a mean-field microkinetic model on optB88-vdW//rev-vdW-DF2 (worse than guessing on published processes) predicts that Rh-on-Rh(211) thermal ALD (Rh(hfac)(CO)2 → NH3) (doses: 10 Pa for 2 s then 100 Pa for 10 s, with 5 s purges, hfac: hexafluoroacetylacetonate) (remark: this model missed its lab check; every site acts as a step edge in the model; the precursor already loosens a ligand as it lands; the model has no sink for the precursor's carbon, so any that stays limits growth; no growth of Rh, with solid C favoured; that may be false, as this functional puts deposition too far uphill) has a net Rh growth per cycle (200 °C) of 0.0094 atoms/nm².
r2SCAN-D4//ωB97X-D3(BJ) predicts that the gas-phase dissociative electron attachment e⁻ + BMe2(NiPr2) → BMe2 + NiPr2⁻ (remark: not checked against measurements) has a thermochemical threshold energy at 0 K of 4.02 eV.
a mean-field microkinetic model on RPBE//rev-vdW-DF2 (worse than guessing on published processes) predicts that a thermal MoI4–SiH4–H2 ABC ALD cycle for MoSi2 on the Mo/Si-terminated (110) face of tetragonal MoSi2 (doses: 10 Pa for 2 s then 100 Pa for 10 s then 100 Pa for 10 s, with 5 s purges) (remark: this model missed its lab check; growth from the precursor alone may be false; some by-products' volatility is assumed; a dose's limit may be the assumed depth at some temperatures) has a lowest temperature of the ALD window (scanned from 50 to 400 °C) of 225 °C and a highest temperature of the ALD window (scanned from 50 to 400 °C) of 350 °C.
r2SCAN+rVV10 on r2SCAN geometries predicts that one impact of a neutral 25 eV Kr atom on free monolayer of h-BN (incident along the normal, aimed at a point 0.1 Å from the highest B atom, on a line that passes 0.10 Å from B at the top and 1.38 Å from N at the top, slab at 0 K, at the moment of the greatest force on the projectile) (remark: not checked against measurements; one trajectory, not a mean) has a potential energy (relative to the slab at rest and the projectile far away) of 9.74 eV.
DD-PBE0 on HSE06 geometries predicts that a complex of a Be-for-Ga substitution and a Ca-for-Ga substitution in GaN (charge -1, spin 1/2, about C1 symmetry, nucleus: Be with 4 N at 1.79 to 1.81 Å, part of the defect, 1.8 Å from the atom with the most spin) has an isotropic ⁹Be hyperfine coupling a of 4.39 MHz, an axial ⁹Be hyperfine coupling b (A∥ = a + 2b) of -0.97 MHz, a quadrupole coupling eQVzz/h of ⁹Be of 0.36 MHz and a net spin on the atom (in its Voronoi cell) of -0.007 electrons.
HSE06 hybrid DFT predicts that a complex of a C-for-As substitution and a Te-for-As substitution in CuAu-type InGaAs2 (an ordered alloy, in its lowest form at each charge) (remark: not checked against measurements) has a relaxation volume (charge 0) of -16.5 Å³, a slope of the formation energy with tensile biaxial strain in the (001) plane (charge 0) of 56 meV/%, a slope of the formation energy with tensile strain under uniaxial stress along [100] of the tetragonal cell (charge 0, minimum over orientations) of 23 meV/% and a slope of the formation energy with tensile strain under uniaxial stress along [100] of the tetragonal cell (charge 0, maximum over orientations) of 32 meV/%.
ωB97M-V/C-PCM//B3LYP-D4 predicts that the H2O2-induced oxidation in water of the Ga–P linkage in a Ga(OH)2(H2O)–PH2 cluster representing GaP (4 further explicit waters, etchant at 1 mol/L, multistep oxidation) (remark: this method missed its lab check; probably too high, as this functional overestimates saddles with a long O-O bond; includes the metal's uptake of water; the metal may hold too few waters) has a Gibbs energy of the third transition state relative to the separated reactants (P-O forms, Ga-P breaks, O-O breaks and H transfer, 25 °C) of 92.9 kJ/mol.
optB88-vdW//rev-vdW-DF2 gives the reaction Cu(Cp)* → Cu* + (Cp)* on Al/Cu-terminated η2-CuAl(001) (axes b < c < a) (remark: this method puts whole depositions too far uphill) a reaction energy (each species adsorbed separately) of -0.06 eV.
r2SCAN+rVV10 gives a single cobalt adatom on Ru(0001) whose surface layer is a quarter Mg (remark: not checked against measurements; the slab's magnetism may be an artefact; the added element's arrangement is assumed) a hopping diffusion barrier in the easiest direction of 1.032 eV and a barrier for exchange with a surface atom of 1.964 eV.
HSE06 hybrid DFT predicts that Al on Si's site next to Au on Si's site in diamond cubic Si (Fd-3m) (in its lowest form at each charge) has a change in formation energy at a hydrostatic volume change of -1.5% (charge +1, Fermi level at the valence band top) of 72 meV, a change in formation energy at a hydrostatic volume change of +1.5% (charge +1, Fermi level at the valence band top) of -73 meV, a change in formation energy at -2% biaxial strain in the (001) plane in the most favourable orientation (charge +1, Fermi level at the valence band top) of 79 meV, a change in formation energy at +2% biaxial strain in the (001) plane in the most favourable orientation (charge +1, Fermi level at the valence band top) of -56 meV, a change in formation energy at -1% strain under uniaxial stress along [110] in the most favourable orientation (charge +1, Fermi level at the valence band top) of 58 meV and a change in formation energy at +1% strain under uniaxial stress along [110] in the most favourable orientation (charge +1, Fermi level at the valence band top) of -63 meV.
r2SCAN meta-GGA predicts that w-ZnS:Cd with Cd at 8.33% of cation sites (stress-free, one quasi-random Zn44Cd4S48 cell, single domain) (remark: not checked against measurements) has a piezoelectric constant e33 of 0.19 C/m², a piezoelectric constant e31 of -0.16 C/m², a piezoelectric constant e15 of -0.12 C/m² and a piezoelectric constant e31,f of a clamped film of -0.22 C/m².
PBEsol on HSE06 geometries predicts that La on Zr's site next to Y on Zr's site in HfZrO4 (Pc) (polar orthorhombic phase, Hf and Zr in alternate (001) planes, charge -1, spin 1/2, about C1 symmetry, nucleus: Hf with 7 O at 2.03 to 2.26 Å, 2.06 Å from the atom with the most spin) (remark: this charge is never the stable one; the isotropic part lacks core polarization) has an isotropic ¹⁷⁷Hf hyperfine coupling a of -18.1 MHz and an axial ¹⁷⁷Hf hyperfine coupling b (A∥ = a + 2b) of -0.60 MHz.
r2SCAN+rVV10 predicts that a w-Ga0.67Sc0.33N(0001) capacitor (Mo(110) electrodes, shorted, V = 0) (8 cation planes thick, ordered alloy with zigzag chains of the rarer cation, bcc Mo strained to fit the film, single domain, at the interface that the polarization points toward) (remark: not checked against measurements; the electrode is strained by up to 5.2%; an interface reacted; the film reconstructed here) has a distance from the film's outermost cations to the electrode's first plane of 2.64 Å, a buckling of the electrode's first plane of 0.36 Å, a Bader charge of the nearer half of the electrode of 2.09 e/nm², a mean Bader charge of the film's outermost N of -1.58 e and a greatest height of the film's N beyond its outermost cations of 1.54 Å.
r2SCAN meta-GGA gives a freestanding 1.13 nm thick membrane with (110) surface orientation, made of CoSi2 (Fm-3m, No. 225) (6 atomic layers, with 5 N atoms/nm² adsorbed in an ordered layer on the top face, 300 K, current along [1-10], by projection on atomic spheres) (remark: the adsorbed layer is unstable against desorbing as molecules) a share of the ballistic conductance (layer 6 from the top, Co/Si) of 21.7 %.
HSE06 on r2SCAN geometries gives an O atom (bonded to 3 In and 1 Ga; 2.78 Å from the defect) at interstitial H (charge -1; as H on metal; nearest metals In at 2.0 Å, In at 2.0 Å, Ga at 3.0 Å, Ga at 3.2 Å and In at 3.5 Å) in amorphous oxide of In and Ga in the atomic ratio 2:1 (remark: such values missed their lab check; a learned potential made the glass; usually not the lowest form at this charge; includes a lasting rearrangement of the glass) a quadrupole coupling C_Q of ¹⁷O of 2.62 MHz.
HSE06 on r2SCAN geometries gives an O atom (bonded to 2 In, 1 Ga and 1 Zn; to 1 In, 1 Ga and 1 Zn without the defect; 3.44 Å from the defect) at an O vacancy with one H 2.1 Å away (charge -1; as H on metal; the missing O was bonded to 3 In; the metals nearest to the vacant site are In at 1.8 Å, In at 2.1 Å, In at 2.5 Å, In at 3.7 Å and In at 3.7 Å) in amorphous multicomponent oxide with In, Ga and Zn cations in a mole ratio of 3:1:2 (remark: such values missed their lab check; a learned potential made the glass; the structure isn't a minimum in HSE06; it may ionize in a larger cell; metals trap two of the electrons, and in HSE06 such forms are almost never as stable as charge +1) a quadrupole coupling C_Q of ¹⁷O of -2.97 MHz.
r2SCAN meta-GGA gives Re diffusion via vacancies in W (Pm-3n, No. 223) (on W's site, paired with a vacancy of W) (remark: this method missed its lab check on differences between solutes) an activation energy of diffusion with equilibrium vacancies of 6.91 eV and an activation energy of diffusion at a fixed vacancy concentration of 3.15 eV.
r2SCAN meta-GGA predicts that an O atom (bonded to 2 In and 1 Zn; to 2 In and 2 Zn without the defect; 2.77 Å from the defect) at an O vacancy (charge +2; the missing O was bonded to 3 In and 1 Zn; nearest metals In at 2.3 Å, In at 2.3 Å, In at 2.4 Å, Zn at 2.8 Å and Zn at 3.3 Å) in amorphous multicomponent oxide with In, Ga and Zn cations in a mole ratio of 2:1:3 (remark: such values missed their lab check; a learned potential made the glass) has a quadrupole coupling C_Q of ¹⁷O of 4.92 MHz and a field-gradient asymmetry η of 0.44.
RPBE//rev-vdW-DF2 gives the reaction MoHCp(CO)3* → MoCp(CO)3* + H* on Mo(110) precovered with 1.7 (Cp) per nm² (1.75 nm² cell) (remark: the clean surface's value is doubtful) an energy of the transition state less that on the clean surface, both relative to the gas of 0.12 eV.
HSE06 hybrid DFT gives a complex of antisite Si on the C sublattice and a vanadium-for-Si substitution in 4H-SiC (4H polytype, charge +2, spin 1/2, on the hexagonal site of C and the hexagonal site of Si, about Cs symmetry, nucleus: C with 4 Si at 1.84 to 1.89 Å, 3.68 Å from the atom with the most spin, mean of 2 alike) a principal ¹³C hyperfine value (smallest in size) of 2.90 MHz, a principal ¹³C hyperfine value (middle in size) of 3.21 MHz, a principal ¹³C hyperfine value (largest in size) of 5.41 MHz and a core-polarization part of the isotropic ¹³C hyperfine coupling of -0.23 MHz.
r2SCAN ΔSCF on r2SCAN+rVV10 geometries gives a surface N atom (bonded to 2 Si, and to Al of the adsorbate; level with the adsorbate-free surface's top heavy atom; one of 2 alike) beside reacted AlCl3 (split into AlCl (on N) and 2 × Cl (on Si)) on pristine β-Si3N4(10-10) (coverage 0.76 per nm²) (remark: its lab check passed, but had no case like this; other products may be lower) a core-level N 1s binding energy (from the vacuum level of the adsorbate-free surface, calibrated to one measured line) of 402.63 eV, a core-level N 1s binding-energy shift (relative to the substrate's own line) of -0.89 eV, an initial-state part of the N 1s shift (relative to the substrate's own line) of -0.99 eV and a final-state (screening) part of the N 1s shift (relative to the substrate's own line) of 0.10 eV.
HSE06 hybrid DFT predicts that a complex of a B-for-Si substitution and a P-for-Si substitution in low quartz (SiO2) (net spin 1 μB at charge +1 and 0 μB at charge 0, in a metastable form at charge 0) has a mass-weighted displacement ΔQ between the charge states (+1/0) of 2.70 amu^½ Å and a largest displacement of an atom between the charge states (+1/0) of 0.34 Å.
RPBE//rev-vdW-DF2 gives surface decomposition of AlF2* to AlF* + F* on the Al termination of Ni2Al3(10-11) an activation barrier from the adsorbed reactant of 0.40 eV.
one-shot HSE06 on r2SCAN+rVV10 orbitals and geometries gives a polar o-phase (Pca21) Hf0.5Zr0.5O2 (111) film with 6 layers of metal ions and vacuum on both sides (polar axis c, Hf and Zr in alternate planes, with 1 × (OH⁻ added on the positive face and H⁺ added on the negative face), doped with 2 La for Hf and 1 O vacancy per 45 Å² cell, dopants in the outermost cation layer at the polarization's negative face) (remark: the same calculation in r2SCAN+rVV10 missed its lab check; the doped film is only metastable with the dopants in the middle) a segregation energy from the film's middle (negative if favorable) of -0.989 eV per La.